Computed values

crystal; system; method; remark; nuclear quadrupole coupling constant C_Q of ⁶⁷Zn [MHz]; EFG asymmetry parameter η
amorphous InGaZnO4 cooled from the melt at 3 K/ps; "Zn atom (bonded to 4 O; 3.07 Å from the defect) at interstitial H (charge -1; as a hydroxyl; nearest metals Ga at 2.4 Å, In at 2.6 Å, Ga at 2.7 Å, Ga at 2.9 Å and Zn at 3.1 Å)"; r2SCAN; "such values missed their lab check; a learned potential made the glass; metals trap two of the electrons, and in HSE06 such forms are almost never as stable as charge +1"; 16.1; 0.67